{"compound": "gaseous ScF3⁺", "system": "doublet, cation of: scandium trifluoride", "method": "ωB97X-D3(BJ)", "Hirshfeld partial charge on scandium [e]": 1.30, "min. signed Hirshfeld charge on one F atom [e]": -0.21, "maximum F partial atomic charge (Hirshfeld) [e]": -0.04, "integrated spin density on the Sc atom (Hirshfeld partitioning)": -0.02, "minimum Hirshfeld atomic spin population ρs(F)": 0.00, "maximum Hirshfeld spin population on a single F atom": 0.51}
{"compound": "gaseous ScCp3⁺", "system": "doublet, cation of: tris(cyclopentadienyl)scandium", "method": "ωB97X-D3(BJ)", "Hirshfeld partial charge on scandium [e]": 0.41, "Hirshfeld charge of each Cp ring [e]": 0.20, "integrated spin density on the Sc atom (Hirshfeld partitioning)": -0.07, "Hirshfeld spin population on each cyclopentadienyl ligand": 0.36}
{"compound": "gaseous Sc(SiH3)3⁻", "system": "doublet, anion of: tris(silyl)scandium", "method": "ωB97X-D3(BJ)", "Hirshfeld partial charge on scandium [e]": 0.21, "Hirshfeld charge on each silyl ligand [e]": -0.40, "integrated spin density on the Sc atom (Hirshfeld partitioning)": 0.94, "Hirshfeld spin population on each silyl ligand": 0.02}
{"compound": "gaseous ScCp⁺", "system": "doublet, cation of: (cyclopentadienyl)scandium", "method": "ωB97X-D3(BJ)", "Hirshfeld partial charge on scandium [e]": 0.94, "Cp ligand charge (Hirshfeld) [e]": 0.06, "integrated spin density on the Sc atom (Hirshfeld partitioning)": 0.90, "Cp spin population (Hirshfeld)": 0.10}
{"compound": "gaseous ScCl2Br⁻", "system": "doublet, anion of: bromodichloroscandium", "method": "ωB97X-D3(BJ)", "Hirshfeld partial charge on scandium [e]": 0.18, "partial charge per Cl atom (Hirshfeld) [e]": -0.39, "Hirshfeld partial charge on bromine [e]": -0.39, "integrated spin density on the Sc atom (Hirshfeld partitioning)": 0.95, "Hirshfeld spin on each Cl": 0.02, "integrated spin density on the Br atom (Hirshfeld partitioning)": 0.02}
{"compound": "gaseous ScCl2(SH)⁻", "system": "doublet, anion of: dichloro(sulfanyl)scandium", "method": "ωB97X-D3(BJ)", "Hirshfeld partial charge on scandium [e]": 0.17, "partial charge per Cl atom (Hirshfeld) [e]": -0.40, "hydrosulphide ligand charge (Hirshfeld) [e]": -0.38, "integrated spin density on the Sc atom (Hirshfeld partitioning)": 0.95, "Hirshfeld spin on each Cl": 0.02, "Hirshfeld spin population on the sulfanyl ligand": 0.02}
{"compound": "gaseous ScI2⁻", "system": "singlet, anion of: scandium diiodide", "method": "ωB97X-D3(BJ)", "Hirshfeld partial charge on scandium [e]": -0.17, "partial charge per I atom (Hirshfeld) [e]": -0.41}
{"compound": "gaseous ScCp3⁻", "system": "doublet, anion of: tris(cyclopentadienyl)scandium", "method": "ωB97X-D3(BJ)", "Hirshfeld partial charge on scandium [e]": 0.29, "Hirshfeld charge of each Cp ring [e]": -0.43, "integrated spin density on the Sc atom (Hirshfeld partitioning)": 0.74, "Hirshfeld spin population on each cyclopentadienyl ligand": 0.09}
{"compound": "gaseous ScCl3(PH3)⁻", "system": "doublet, anion of: trichloro(phosphine)scandium", "method": "ωB97X-D3(BJ)", "Hirshfeld partial charge on scandium [e]": 0.14, "min. signed Hirshfeld charge on one Cl atom [e]": -0.41, "maximum Cl partial atomic charge (Hirshfeld) [e]": -0.40, "net Hirshfeld charge of the phosphine fragment [e]": 0.06, "integrated spin density on the Sc atom (Hirshfeld partitioning)": 0.80, "Hirshfeld spin on each Cl": 0.02}
{"compound": "gaseous ScCl3(OMe2)⁻", "system": "doublet, anion of: trichloro(dimethyl ether)scandium", "method": "ωB97X-D3(BJ)", "Hirshfeld partial charge on scandium [e]": 0.16, "min. signed Hirshfeld charge on one Cl atom [e]": -0.42, "maximum Cl partial atomic charge (Hirshfeld) [e]": -0.41, "Hirshfeld charge on the dimethyl ether ligand [e]": 0.08, "integrated spin density on the Sc atom (Hirshfeld partitioning)": 0.88, "Hirshfeld spin on each Cl": 0.02}
{"compound": "gaseous ScCl⁺", "system": "doublet, cation of: scandium monochloride", "method": "ωB97X-D3(BJ)", "Hirshfeld partial charge on scandium [e]": 1.16, "Hirshfeld partial charge on chlorine [e]": -0.16, "integrated spin density on the Sc atom (Hirshfeld partitioning)": 1.00, "integrated spin density on the Cl atom (Hirshfeld partitioning)": 0.00}
{"compound": "gaseous ScF⁻", "system": "doublet, anion of: scandium monofluoride", "method": "ωB97X-D3(BJ)", "Hirshfeld partial charge on scandium [e]": -0.59, "Hirshfeld partial charge on fluorine [e]": -0.41, "integrated spin density on the Sc atom (Hirshfeld partitioning)": 1.00, "integrated spin density on the F atom (Hirshfeld partitioning)": 0.00}